Simulation summary

With LAK on r²SCAN geometries, we obtain for an H atom (of a hydroxyl; nearest O at 0.968 and 2.46 Å; its O has Zn at 1.96 Å (which has 4 O), Zn at 2.01 Å (5 O)) at an O vacancy holding two H (charge +2; as one H on metal and a hydroxyl; the missing O was bonded to 1 In, 1 Ga and 1 Zn; nearest metals In at 2.0 Å, Ga at 2.0 Å, Zn at 2.5 Å, Zn at 2.9 Å and Ga at 2.9 Å) in InGaZnO4 quenched into the amorphous state at 3 K ps⁻¹ (remark: such values missed their lab check, which had only other elements; a learned potential made the glass) a quadrupole coupling C_Q of ²H of 0.296 MHz and a field-gradient asymmetry η of 0.02.